Computed values

## gaseous NiCl2(NMe3), name: dichloro(trimethylamine)nickel
binary-encounter-Bethe (BEB) theory on Hartree-Fock orbitals with an ωB97M-V threshold results
remark: not checked against measurements; its ionization threshold is unsure; Hartree-Fock's electronic state may differ from DFT's
total electron impact ionisation cross-section at 10 eV: 0.0225 Å²
total electron impact ionisation cross-section at 12 eV: 0.417 Å²
total electron impact ionisation cross-section at 15 eV: 2.27 Å²
total electron impact ionisation cross-section at 20 eV: 6.14 Å²
total electron impact ionisation cross-section at 30 eV: 12.0 Å²
total electron impact ionisation cross-section at 50 eV: 17.2 Å²

## gas-phase reaction Ru(dmpd)2 + Si(NH2)4 → Ru(NHSi(NH2)3)(dmpd) + Hdmpd, second reactant: a molecular model of an amino group; surface modeled: silicon nitride; Hdmpd: 2,4-dimethyl-1,3-pentadiene, dmpd: 2,4-dimethylpentadienyl
PW6B95-D3(BJ)//ωB97X-D3(BJ) results
remark: not checked against measurements; the saddle lies below the separated products
enthalpic barrier at 298 K from infinitely separated reactants along the singlet reaction path: 81.9 kJ/mol

## cubic Y2O3 [Ia-3], vanadium (V, which isn't a vacancy) on Y's site, on the 24d site with 6 O neighbours at a mean 2.28 Å
DD-RSH-CAM results
remark: a charge may not be stable; the carriers may be the host's own; a further charge may be stable; this method missed its lab check
minimum stable charge q_min: -2 e

## gaseous AlH2Me⁻, doublet, anion of: dihydrido(methyl)aluminium
ωB97X-D3(BJ) results
Al partial atomic charge (Hirshfeld): -0.14 e
partial charge (Hirshfeld) per terminal H on the central Al: -0.25 e
Hirshfeld fragment charge of the CH3 ligand: -0.37 e
Hirshfeld spin population ρ_spin(Al): 0.83
integrated spin density per monoatomic H ligand of the central Al (Hirshfeld partitioning): 0.04
Hirshfeld spin on the Me ligand: 0.09

## yttrium-doped wurtzite Ga0.75Sc0.25N (2.08% of cation sites), stress-free, one quasi-random Ga35Sc12YN48 cell, single domain
r2SCAN results
remark: not checked against measurements
elastic stiffness C11: 292 GPa
elastic stiffness C12: 136 GPa
elastic stiffness C13: 117 GPa
elastic stiffness C33: 259 GPa
elastic stiffness C44: 79 GPa

## gas-phase dissociative ionization e⁻ + MeNHNH2 → CH3NNH2⁺ + H + 2 e⁻, parent molecule: methylhydrazine
r2SCAN-D4//ωB97X-D3(BJ) results
thermochemical threshold at 0 K: 10.19 eV

## reaction AlCpCl* → Al(Cp)* + Cl* on Al-terminated θ-CuAl2(001)
harmonic transition-state theory on optB88-vdW//rev-vdW-DF2 results
remark: the same calculation in rev-vdW-DF2 missed its lab check on barriers
log10 of the forward rate coefficient in s⁻¹ at 200 °C: 5.7
log10 of the forward rate coefficient in s⁻¹ at 300 °C: 6.6
log10 of the forward rate coefficient in s⁻¹ at 400 °C: 7.2
log10 of the backward rate constant in site⁻¹ s⁻¹ at 300 °C and unit coverages: 7.5

## V_O in a-Ga2O3, 180-atom sample no. 3, Fermi level at the conduction band minimum, against ½O2
HSE06 (relaxed in HSE06) results
remark: a learned potential made the glass; not checked against measurements
combined formation (lowest) and long-range migration energy, E_f + E_b, in the +2 charge state: 5.12 eV